Computed values

[r2SCAN on HSE06 geometries] MgO (Fm-3m), Ga on Mg's site next to Li on Mg's site, charge +1, spin 1/2, about Cs symmetry, nucleus: Mg with 6 O at 2.00 to 2.22 Å, 2.22 Å from the atom with the most spin (remark: HSE06, which gave the structure, may spread the hole too far; the isotropic part lacks core polarization): ²⁵Mg isotropic hyperfine coupling constant = 3.75 MHz, ²⁵Mg axial hyperfine parameter b (A∥ = a + 2b) = -0.42 MHz
[r2SCAN on HSE06 geometries] alpha-aluminum oxide (No. 167), Mg on the Al site paired with Mg on the Al site, charge -1, spin 1/2, about C1 symmetry, nucleus: Mg with 6 O at 1.91 to 2.29 Å, part of the defect, 2.29 Å from the atom with the most spin (remark: the isotropic part lacks core polarization): ²⁵Mg isotropic hyperfine coupling constant = 1.98 MHz, ²⁵Mg axial hyperfine parameter b (A∥ = a + 2b) = -0.36 MHz